We ran optB88-vdW on La2PtAu(010) surface (space group Amm2) (7.9 Å thick layer) and found that its surface formation energy is 1.31 J/m2.